First-principles data

Task: estimate the DFT (r2SCAN) result for a Zn atom (bonded to 4 O; 3.77 Å from the defect) at interstitial H (charge -1; as a hydroxyl; nearest metals Ga at 2.4 Å, In at 2.6 Å, In at 2.6 Å, Zn at 3.0 Å and Ga at 3.2 Å) in a-InGaZnO₄ (cooling rate 270 K/ps) (remark: not checked against measurements; a learned potential made the glass; it may ionize in a larger cell; metals trap two of the electrons, and in HSE06 such forms are almost never as stable as charge +1; includes a lasting rearrangement of the glass; without the cell's charged background, about 0.2 eV higher per unit of positive charge; with the core hole its sign may differ).
Answer: Zn 1s XPS binding energy shift (initial-state approximation) referenced to the mean of all Zn sites in the defect-free film -0.03 eV and initial-state ΔBE(Zn 1s) vs. the same atom without the defect -0.01 eV